Relaxed structures from a DFT study of an α-In2Se3-type monolayer of GaInSeTe2 (Te-Ga-Se-In-Te from the bottom)

They can include metastable forms, forms that only their symmetry keeps from distorting, and reference structures, such as a clean host or a free molecule. Many lattices were held, and may come from another functional.

A free-standing sheet (1 Ga, 1 In, 1 Se and 2 Te atoms), relaxed in r2SCAN+rVV10:
5
Lattice="3.6017 -2.0794 0 3.6017 2.0794 0 0 0 21" pbc="T T F"
Te 5.763 0 7.39
Ga 0.96 0 8.674
Se 3.362 0 10.457
In 5.763 0 12.191
Te 0.96 0 13.788

A free-standing sheet (1 Ga, 1 In, 1 Se and 2 Te atoms), relaxed in r2SCAN+rVV10:
5
Lattice="3.6017 -2.0794 0 3.6017 2.0794 0 0 0 21" pbc="T T F"
Te 5.282 0.832 7.244
Ga 4.082 -1.248 8.58
Se 2.881 0.832 10.11
In 2.881 0.832 12.629
Te 5.282 0.832 14.075

A free-standing sheet (1 Ga, 1 In, 1 Se and 2 Te atoms), relaxed in r2SCAN+rVV10:
5
Lattice="3.6017 -2.0794 0 3.6017 2.0794 0 0 0 21" pbc="T T F"
Te 7.199 0 7.175
Ga 2.397 0 8.378
Se 2.402 0 10.711
In 4.806 0 12.356
Te 0.004 0 13.88

A free-standing sheet (1 Ga, 1 In, 1 Se and 2 Te atoms), relaxed in r2SCAN+rVV10 with the lattice free:
5
Lattice="3.4634 -1.9996 0 3.4634 1.9996 0 0 0 21" pbc="T T F"
Te 5.541 0 7.303
Ga 0.924 0 8.656
Se 3.232 0 10.448
In 5.541 0 12.199
Te 0.924 0 13.893

A free-standing sheet (1 Ga, 1 In, 1 Se and 2 Te atoms), relaxed in r2SCAN+rVV10 with the lattice free:
5
Lattice="3.6016 -2.0794 0 3.6016 2.0794 0 0 0 21" pbc="T T F"
Te 7.202 0 7.175
Ga 2.4 0 8.378
Se 2.401 0 10.711
In 4.803 0 12.356
Te 0.001 0 13.88

A free-standing sheet (1 Ga, 1 In, 1 Se and 2 Te atoms), relaxed in r2SCAN+rVV10 with the lattice free:
5
Lattice="3.6043 -2.0809 0 3.6043 2.0809 0 0 0 21" pbc="T T F"
Te 2.883 0 7.148
Ga 5.286 0 8.35
Se 5.286 0 10.684
In 2.883 0 12.33
Te 0.481 0 13.851

A free-standing sheet (1 Ga, 1 In, 1 Se and 2 Te atoms), relaxed in r2SCAN+rVV10 with the lattice free:
5
Lattice="3.5724 -2.0625 0 3.5724 2.0625 0 0 0 21" pbc="T T F"
Te 5.24 0.825 7.228
Ga 4.049 -1.238 8.576
Se 2.858 0.825 10.111
In 2.858 0.825 12.629
Te 5.24 0.825 14.094

A free-standing sheet (1 Ga, 1 In, 1 Se and 2 Te atoms), relaxed in r2SCAN+rVV10 while held at one point of the path of reversal:
5
Lattice="3.6017 -2.0794 0 3.6017 2.0794 0 0 0 21" pbc="T T F"
Te 5.763 0 7.396
Ga 0.96 0 8.698
Se 3.362 0 10.415
In 5.763 0 12.204
Te 0.96 0 13.787

A free-standing sheet (1 Ga, 1 In, 1 Se and 2 Te atoms), relaxed in r2SCAN+rVV10 while held at one point of the path of reversal:
5
Lattice="3.6017 -2.0794 0 3.6017 2.0794 0 0 0 21" pbc="T T F"
Te 2.751 -1.401 7.136
Ga 1.528 0.717 8.364
Se 2.527 0.122 10.406
In 5.597 -0.727 12.562
Te 4.405 1.289 14.032

A free-standing sheet (1 Ga, 1 In, 1 Se and 2 Te atoms), relaxed in r2SCAN:
5
Lattice="3.6222 -2.0913 0 3.6222 2.0913 0 0 0 21" pbc="T T F"
Te 5.795 0 7.39
Ga 0.966 0 8.664
Se 3.381 0 10.462
In 5.795 0 12.198
Te 0.966 0 13.786

A free-standing sheet (1 Ga, 1 In, 1 Se and 2 Te atoms), relaxed in r2SCAN:
5
Lattice="3.6222 -2.0913 0 3.6222 2.0913 0 0 0 21" pbc="T T F"
Te 5.312 0.837 7.246
Ga 4.105 -1.255 8.574
Se 2.898 0.837 10.11
In 2.898 0.837 12.633
Te 5.312 0.837 14.068

A free-standing sheet (1 Ga, 1 In, 1 Se and 2 Te atoms), relaxed in r2SCAN:
5
Lattice="3.6222 -2.0913 0 3.6222 2.0913 0 0 0 21" pbc="T T F"
Te 0.002 0 7.178
Ga 2.417 0 8.375
Se 2.414 0 10.712
In 4.828 0 12.361
Te 7.242 0 13.875

A free-standing sheet (1 Ga, 1 In, 1 Se and 2 Te atoms), relaxed in r2SCAN:
5
Lattice="3.6222 -2.0913 0 3.6222 2.0913 0 0 0 21" pbc="T T F"
Te 2.898 0 7.15
Ga 5.312 0 8.348
Se 5.312 0 10.686
In 2.898 0 12.336
Te 0.483 0 13.849

A free-standing sheet (1 Ga, 1 In, 1 Se and 2 Te atoms), relaxed in r2SCAN with the lattice free:
5
Lattice="3.4818 -2.0102 0 3.4818 2.0102 0 0 0 21" pbc="T T F"
Te 5.571 0 7.303
Ga 0.928 0 8.647
Se 3.25 0 10.453
In 5.571 0 12.205
Te 0.928 0 13.892

A free-standing sheet (1 Ga, 1 In, 1 Se and 2 Te atoms), relaxed in r2SCAN with the lattice free:
5
Lattice="3.6217 -2.0916 0 3.6217 2.0916 0 0 0 21" pbc="T T F"
Te 0.003 0 7.178
Ga 2.418 0 8.375
Se 2.413 0 10.712
In 4.826 0 12.36
Te 7.241 0 13.875

A free-standing sheet (1 Ga, 1 In, 1 Se and 2 Te atoms), relaxed in r2SCAN with the lattice free:
5
Lattice="3.6244 -2.0926 0 3.6244 2.0926 0 0 0 21" pbc="T T F"
Te 2.9 0 7.152
Ga 5.316 0 8.348
Se 5.316 0 10.686
In 2.9 0 12.336
Te 0.483 0 13.847

A free-standing sheet (1 Ga, 1 In, 1 Se and 2 Te atoms), relaxed in r2SCAN with the lattice free:
5
Lattice="3.5952 -2.0757 0 3.5952 2.0757 0 0 0 21" pbc="T T F"
Te 5.273 0.83 7.231
Ga 4.075 -1.245 8.571
Se 2.876 0.83 10.111
In 2.876 0.83 12.633
Te 5.273 0.83 14.086

A free-standing sheet (1 Ga, 1 In, 1 Se and 2 Te atoms), relaxed in r2SCAN while held at one point of the path of reversal:
5
Lattice="3.6222 -2.0913 0 3.6222 2.0913 0 0 0 21" pbc="T T F"
Te 5.795 0 7.396
Ga 0.966 0 8.69
Se 3.381 0 10.416
In 5.795 0 12.212
Te 0.966 0 13.786

A free-standing sheet (1 Ga, 1 In, 1 Se and 2 Te atoms), relaxed in r2SCAN while held at one point of the path of reversal:
5
Lattice="3.6222 -2.0913 0 3.6222 2.0913 0 0 0 21" pbc="T T F"
Te 2.821 -1.337 7.117
Ga 1.59 0.793 8.336
Se 2.513 0.147 10.396
In 5.586 -0.818 12.598
Te 4.394 1.215 14.053

A free-standing sheet (1 Ga, 1 In, 1 Se and 2 Te atoms), relaxed in PBEsol:
5
Lattice="3.5912 -2.0734 0 3.5912 2.0734 0 0 0 21" pbc="T T F"
Te 5.746 0 7.414
Ga 0.958 0 8.703
Se 3.352 0 10.445
In 5.746 0 12.171
Te 0.958 0 13.766

A free-standing sheet (1 Ga, 1 In, 1 Se and 2 Te atoms), relaxed in PBEsol:
5
Lattice="3.5912 -2.0734 0 3.5912 2.0734 0 0 0 21" pbc="T T F"
Te 5.269 0.827 7.103
Ga 4.072 -1.246 8.444
Se 2.872 0.831 9.934
In 2.872 0.831 12.46
Te 5.266 0.831 13.909

A free-standing sheet (1 Ga, 1 In, 1 Se and 2 Te atoms), relaxed in PBEsol:
5
Lattice="3.5912 -2.0734 0 3.5912 2.0734 0 0 0 21" pbc="T T F"
Te 0.001 0 7.173
Ga 2.395 0 8.385
Se 2.393 0 10.728
In 4.787 0 12.345
Te -0.001 0 13.869

A free-standing sheet (1 Ga, 1 In, 1 Se and 2 Te atoms), relaxed in PBEsol:
5
Lattice="3.5912 -2.0734 0 3.5912 2.0734 0 0 0 21" pbc="T T F"
Te 2.873 0 7.152
Ga 5.267 0 8.364
Se 5.267 0 10.708
In 2.873 0 12.326
Te 0.479 0 13.847

A free-standing sheet (1 Ga, 1 In, 1 Se and 2 Te atoms), relaxed in PBEsol with the lattice free:
5
Lattice="3.4254 -1.9776 0 3.4254 1.9776 0 0 0 21" pbc="T T F"
Te 5.481 0 7.297
Ga 0.913 0 8.675
Se 3.197 0 10.448
In 5.481 0 12.161
Te 0.913 0 13.92

A free-standing sheet (1 Ga, 1 In, 1 Se and 2 Te atoms), relaxed in PBEsol with the lattice free:
5
Lattice="3.5913 -2.0736 0 3.5913 2.0736 0 0 0 21" pbc="T T F"
Te 0.001 0 7.172
Ga 2.395 0 8.386
Se 2.394 0 10.728
In 4.788 0 12.345
Te -0.001 0 13.869

A free-standing sheet (1 Ga, 1 In, 1 Se and 2 Te atoms), relaxed in PBEsol with the lattice free:
5
Lattice="3.595 -2.0756 0 3.595 2.0756 0 0 0 21" pbc="T T F"
Te 2.876 0 7.155
Ga 5.273 0 8.364
Se 5.273 0 10.709
In 2.876 0 12.325
Te 0.479 0 13.844

A free-standing sheet (1 Ga, 1 In, 1 Se and 2 Te atoms), relaxed in PBEsol with the lattice free:
5
Lattice="3.559 -2.0548 0 3.559 2.0548 0 0 0 21" pbc="T T F"
Te 5.22 0.822 7.234
Ga 4.033 -1.233 8.59
Se 2.847 0.822 10.086
In 2.847 0.822 12.612
Te 5.22 0.822 14.081

A free-standing sheet (1 Ga, 1 In, 1 Se and 2 Te atoms), relaxed in PBEsol while held at one point of the path of reversal:
5
Lattice="3.5912 -2.0734 0 3.5912 2.0734 0 0 0 21" pbc="T T F"
Te 5.746 0 7.419
Ga 0.958 0 8.716
Se 3.352 0 10.421
In 5.746 0 12.178
Te 0.958 0 13.766

A free-standing sheet (1 Ga, 1 In, 1 Se and 2 Te atoms), relaxed in PBEsol while held at one point of the path of reversal:
5
Lattice="3.5912 -2.0734 0 3.5912 2.0734 0 0 0 21" pbc="T T F"
Te 2.717 -1.418 7.086
Ga 1.495 0.698 8.32
Se 2.539 0.076 10.335
In 5.601 -0.682 12.453
Te 4.407 1.326 13.927

A free-standing sheet (1 Ga, 1 In, 1 Se and 2 Te atoms), relaxed in LDA:
5
Lattice="3.5566 -2.0534 0 3.5566 2.0534 0 0 0 21" pbc="T T F"
Te 5.691 0 7.436
Ga 0.948 0 8.716
Se 3.32 0 10.453
In 5.691 0 12.143
Te 0.948 0 13.753

A free-standing sheet (1 Ga, 1 In, 1 Se and 2 Te atoms), relaxed in LDA:
5
Lattice="3.5566 -2.0534 0 3.5566 2.0534 0 0 0 21" pbc="T T F"
Te 5.216 0.816 7.125
Ga 4.03 -1.237 8.461
Se 2.844 0.824 9.938
In 2.847 0.825 12.446
Te 5.219 0.825 13.886

A free-standing sheet (1 Ga, 1 In, 1 Se and 2 Te atoms), relaxed in LDA:
5
Lattice="3.5566 -2.0534 0 3.5566 2.0534 0 0 0 21" pbc="T T F"
Te 0.001 0 7.197
Ga 2.373 0 8.4
Se 2.37 0 10.726
In 4.741 0 12.329
Te 7.112 0 13.848

A free-standing sheet (1 Ga, 1 In, 1 Se and 2 Te atoms), relaxed in LDA:
5
Lattice="3.5566 -2.0534 0 3.5566 2.0534 0 0 0 21" pbc="T T F"
Te 2.845 0 7.175
Ga 5.216 0 8.376
Se 5.216 0 10.704
In 2.845 0 12.308
Te 0.474 0 13.825

A free-standing sheet (1 Ga, 1 In, 1 Se and 2 Te atoms), relaxed in LDA with the lattice free:
5
Lattice="3.3836 -1.9535 0 3.3836 1.9535 0 0 0 21" pbc="T T F"
Te 5.414 0 7.3
Ga 0.902 0 8.71
Se 3.158 0 10.44
In 5.414 0 12.145
Te 0.902 0 13.905

A free-standing sheet (1 Ga, 1 In, 1 Se and 2 Te atoms), relaxed in LDA with the lattice free:
5
Lattice="3.5568 -2.0536 0 3.5568 2.0536 0 0 0 21" pbc="T T F"
Te 0 0 7.197
Ga 2.372 0 8.4
Se 2.371 0 10.726
In 4.742 0 12.329
Te 0 0 13.848

A free-standing sheet (1 Ga, 1 In, 1 Se and 2 Te atoms), relaxed in LDA with the lattice free:
5
Lattice="3.5605 -2.0557 0 3.5605 2.0557 0 0 0 21" pbc="T T F"
Te 2.848 0 7.177
Ga 5.222 0 8.377
Se 5.222 0 10.704
In 2.848 0 12.307
Te 0.475 0 13.822

A free-standing sheet (1 Ga, 1 In, 1 Se and 2 Te atoms), relaxed in LDA with the lattice free:
5
Lattice="3.5242 -2.0347 0 3.5242 2.0347 0 0 0 21" pbc="T T F"
Te 5.169 0.814 7.256
Ga 3.994 -1.221 8.607
Se 2.819 0.814 10.091
In 2.819 0.814 12.598
Te 5.169 0.814 14.061

A free-standing sheet (1 Ga, 1 In, 1 Se and 2 Te atoms), relaxed in LDA while held at one point of the path of reversal:
5
Lattice="3.5566 -2.0534 0 3.5566 2.0534 0 0 0 21" pbc="T T F"
Te 5.691 0 7.44
Ga 0.948 0 8.732
Se 3.32 0 10.419
In 5.691 0 12.164
Te 0.948 0 13.744

A free-standing sheet (1 Ga, 1 In, 1 Se and 2 Te atoms), relaxed in LDA while held at one point of the path of reversal:
5
Lattice="3.5566 -2.0534 0 3.5566 2.0534 0 0 0 21" pbc="T T F"
Te 2.619 -1.503 7.142
Ga 1.412 0.587 8.368
Se 2.55 0.06 10.351
In 5.606 -0.564 12.396
Te 4.411 1.421 13.871

A free-standing sheet (1 Ga, 1 In, 1 Se and 2 Te atoms), loosely relaxed in r2SCAN+rVV10:
5
Lattice="3.6017 -2.0794 0 3.6017 2.0794 0 0 0 21" pbc="T T F"
Te 2.832 -0.008 7.144
Ga 5.233 -0.007 8.347
Se 5.236 0.001 10.681
In 2.834 0.003 12.329
Te 0.434 0.005 13.851
